At the HSE06 on r2SCAN geometries level, an O atom (bonded to 2 In and 1 Ga; 3.02 Å from the defect) at an O vacancy holding one H (charge +1; as H on metal; the missing O was bonded to 3 Ga; nearest metals Ga at 1.9 Å, Ga at 1.9 Å, Ga at 2.6 Å, In at 3.2 Å and Ga at 3.3 Å) in amorphous In-Ga-O with In:Ga = 1:2 (remark: such values missed their lab check; a learned potential made the glass) shows a C_Q(¹⁷O) of 5.74 MHz.